DFT results

crystal, symmetry, system, theory, DOS near E_F (about ±0.4 eV) [states/eV per atom]
CoP, Pnma, "Ni_Co center, 1 in 16", DFT-LDA, 0.510
B1 ScN, -, -, PW91, 0.033
LuAu2In, Fm-3m, "Zn substituting for Au, 1 in 16", r2SCAN meta-GGA, 0.321
Ti3Pt2Pd3Si8, Pm, -, DFT (PBEsol), 0.469